{"compound": "α-cristobalite SiO2(101) with 4.9 single silanols per nm²", "system": "etch step (*O)2Si(OH)2 + H2O(g) + H2O(g) → (*O)Si(OH)3 + *OH + H2O(g) (H2O breaking the Si-O back bond, with a second H2O as the proton's relay; once the site has reacted with 1 H2O), 1.63 nm² cell", "method": "r2SCAN+rVV10", "remark": "this method missed its lab check on barriers; a higher saddle may lie on the way", "activation barrier (from the adsorbed state) [eV]": 1.24, "transition-state energy (relative to the separated reactants) [eV]": -0.20, "reverse barrier (from the adsorbed products) [eV]": 0.69}
{"compound": "Si(110) slab with one H adsorbed on each Si atom of the top layer", "system": "reaction Si-H* + SiHCl3 → Si-Cl* + SiH2Cl2, 1.25 nm² cell", "method": "ωB97M-V//r2SCAN+rVV10", "remark": "r2SCAN+rVV10 missed its lab check on barriers", "activation barrier (from the adsorbed state) [eV]": 2.10, "transition-state energy (relative to the separated reactants) [eV]": 1.75}